formula & symmetry & case & method & remark & result \\
\hline
Al4Zr2C5 (aluminum zirconium carbide) & C2/m & S_C (next to 6 Zr), substituted fraction x = 1/15 & r2SCAN & - & lattice parameter along the a axis 5.839 Å; unit-cell edge length b 3.371 Å; unit cell dimension c 13.93 Å; average distance from the impurity site to the 6 nearest atoms 2.536 Å; volume change per atom 2.579 % \\
Ta4NbC4 & I4/m & (001) surface, 8.9 Å film & HISS+SOC & doubtful & density of states within about 0.2 eV of the Fermi energy 0.267 states/eV per atom \\